Calculated properties

compound	symmetry	theory	remark	N(E) within ~0.2 eV of E_F [states/eV per atom]
ZrSnSSe3	#6	rev-vdW-DF2	doubtful	0.168